First-principles data

- Si$_2$GeP$_4$ in P2$_1$/m, monoclinic: DFT-PBE (remark: doubtful: the cell and its end members may not have kept one structure) energy of mixing from Si3P4 and Ge3P4 in the P63/m structure 5.441 meV/atom
- BiSbSTe2 in C2/m, (010) surface, 4.2 Å film: DFT-PBE surface energy 0.11 J/m2
- Hf5AlN8 in Pm, close pair: vdW-DF-C09 (remark: doubtful) net spin moment of the cell 0.494 μB, largest spin moment on one atom 0.077 μB
- PdNiGe$_2$ in Pmn2$_1$, orthorhombic, (1 0 0) surface, 7.1 Å thick film: MS2 density of states within about 0.2 eV of the Fermi level 0.473 states/eV per atom
- Si$_3$C in P3m1, trigonal, N-on-C substitution (N$_{C}$), site fraction 1/9: DFT (LDA) (remark: doubtful: it includes the strain energy of another functional's geometry) substitution energy -0.89 eV
- theta-Al$_2$O$_3$, neutral interstitial Li atom (Li$_{i}$), Al-rich limit, 30-atom supercell: DFT-PBE formation energy 3.16 eV
- AlInN2 in R3m, (11-20) surface, 9.9 Å film: DFT-PBE (remark: doubtful: it includes the strain energy of another functional's geometry) surface energy 1.34 J/m2
- Ni$_2$O$_3$ in R$\bar{3}$c, rhombohedral: DFT (LDA) density of states at the Fermi level 0.813 states/eV per atom, largest spin moment on one atom 0.000 μB
- Li$_2$Si in R$\bar{3}$m, rhombohedral: DFT-PBEsol calculated band gap 0.00 eV
- Sc$_2$GaIn$_3$N$_6$ in C2/m, monoclinic: PET-OMAD-S+D3(BJ) (machine-learned potential) shear modulus (Hill average) 106.4 GPa, Young's modulus (Hill average) 272.1 GPa, highest zone-centre vibration of the computed cell 599.8 cm⁻¹, energy of mixing from ScInN2 and GaInN2 in the R-3m structure 16.70 meV/atom, Poisson's ratio (Hill average) 0.279, longitudinal speed of sound in a polycrystal 6.955 km/s
- gray antimony (Sb), (11$\bar{2}$0) surface, 13.1 Å thick film: PET-MAD-S 1.6 (machine-learned potential) surface energy 0.50 J/m2
- HfTa$_4$C$_5$ in R$\bar{3}$m, rhombohedral, Nb-on-Hf substitution (Nb$_{Hf}$), site fraction 1/4: DFT-PBEsol substitution energy 0.89 eV